DFT results

| Crystal | Space group | Case | Theory | Remark | Result | experiment |
|---|---|---|---|---|---|---|
| InGa2P2As | Cm | (010) surface, 8.0 Å film | r²SCAN | - | ionization potential 5.44 eV | - |
| (11$\bar{2}$0) GaIn$_{2}$SbAs$_{2}$ surface | P3m1 | t$_{film}$ = 8.8 Å | PBE+D3(BJ) | - | computed direct gap E$_{g}$,dir 0.786 eV | - |
| (001) rutile-type ZnF$_{2}$ surface | - | t$_{film}$ = 6.3 Å | PBE | - | average distance from each atom to its closest neighbor 1.948 Å; distance between the top and bottom atomic planes of the slab 4.961 Å; minimum nearest-neighbour distance 1.907 Å | - |
| TaPb$_{2}$ScO$_{6}$ | Amm2 | neutral vacant O site (Vac$_{O}$) (next to 1 Pb, 1 Sc and 1 Ta), 30-atom cell, μ$_{i}$ = μ$_{i}$(pure element) | PBEsol | - | formation enthalpy 5.19 eV | - |
| (10$\bar{1}$0) delta′-NbN surface | P6$_{3}$/mmc | t$_{film}$ = 10.3 Å | PBE | - | computed band gap 0.00 eV | bulk NbN (phase not stated): band gap 0 eV (a metal, no gap) |
| AgCl | - | thin (001)-oriented layer, t ≈ 11 Å, outermost Ag atoms replaced with Li | PBE+D3 | - | ionization potential 5.45 eV | - |
| Al$_{4}$CdMgS$_{8}$ | F$\bar{4}$3m | - | PET-OMAD-S (machine-learned potential) | - | G$_{H}$ 29.75 GPa; polycrystalline Young's modulus (Hill) 79.61 GPa; stiffness matrix element C11 100.6 GPa; stiffness matrix element C12 72.55 GPa; stiffness matrix element C44 48.96 GPa; frequency of the highest optical mode at Γ in the computed cell 423.3 cm-1 | - |
| RuSc$_{2}$LaO$_{6}$ | R3 | - | r²SCAN | doubtful | computed largest energy gap near the Fermi level 1.715 eV | - |
| (100) Ga$_{2}$InPAs$_{2}$ surface | I$\bar{4}$m2 | t$_{film}$ = 6.1 Å | PBEsol | - | ionization potential 4.90 eV | - |
| half-Heusler PtTiGe | F$\bar{4}$3m | neutral vacant Pt site (Vac$_{Pt}$), 24-atom host supercell | HSE06 | - | computed largest energy gap near the Fermi level 0.933 eV; computed HOMO-LUMO gap 0.933 eV | - |
| (100) orthorhombic ZnSiN$_{2}$ surface | - | t$_{film}$ = 13.1 Å | AM05 | - | computed band gap 2.21 eV | - |
| Sb$_{4}$Te$_{3}$Se$_{3}$ | P1 | neutral vacant Sb site (Vac$_{Sb}$) (site 3 of 4), 30-atom cell, μ$_{i}$ = μ$_{i}$(pure element) | vdW-DF-C09 | doubtful: it includes the strain energy of another functional's geometry | formation enthalpy 1.38 eV | - |
| CdPb$_{3}$Se$_{4}$ | R$\bar{3}$m | In substitutional on Pb (In$_{Pb}$) (site 1 of 2), 1-in-12 replacement | r²SCAN | - | computed largest energy gap near the Fermi level 0.245 eV; computed HOMO-LUMO gap 0.000 eV | - |
| (11$\bar{2}$0) Zn$_{2}$Cd$_{3}$S$_{3}$Se$_{2}$ surface | R3m | t$_{film}$ = 4.0 Å | r²SCAN+D3(BJ) | doubtful: it includes the strain energy of another functional's geometry | E$_{surf}$ 0.45 J/m² | - |
| TaNSe | P2$_{1}$/c | - | LDA | - | density of states N(E) averaged over approximately E$_{F}$ ± 0.4 eV 0.146 states/eV per atom | - |
| Sn$_{4}$Cu | Ccce | - | PET-OMat-S (machine-learned potential) | - | G$_{H}$ 15.04 GPa; polycrystalline Young's modulus (Hill) 40.59 GPa; Poisson's ratio ν$_{H}$ in the Hill approximation 0.349; polycrystalline longitudinal elastic wave velocity v$_{l}$ 3.014 km s⁻¹; speed of sound (shear waves, polycrystal) 1.451 km s⁻¹; θ$_{D}$ from elastic constants 166.0 K | - |